* TiOCl (Pmmn): r2SCAN+U+rVV10 and HSE06 static dielectric constant 10.8
* Au2HgF8 (P4/mcc): r2SCAN static dielectric constant 5.3
* TiHf2S6 (C2/m): r2SCAN and r2SCAN+rVV10 static dielectric constant 95.8
* AgPdZr2F11 (C2/m): r2SCAN and HSE06 (remark: has imaginary modes) static dielectric constant 9.5
* Sc2Ba2O5 (Pbam): r2SCAN static dielectric constant 17.7
* Na3VO4·3H2O (R3): r2SCAN static dielectric constant 6.7
* UCuKSe3 (Cmcm): r2SCAN+rVV10 and HSE06 static dielectric constant 11.2
* tugtupite (AlBeNa4Si4O12Cl): r2SCAN static dielectric constant 4.8
* Gd3Se4O12F (P63mc): r2SCAN and HSE06 (remark: has imaginary modes) static dielectric constant 7.5
* TiSrN2 (P4/nmm): r2SCAN static dielectric constant 25.1
* BiZnSr2N (P21/m): r2SCAN and r2SCAN+rVV10 static dielectric constant 18.8
* SrTa2O6 (Pnma): r2SCAN static dielectric constant 46.5 [measured: SrTa2O6 (phase not stated): static permittivity 110]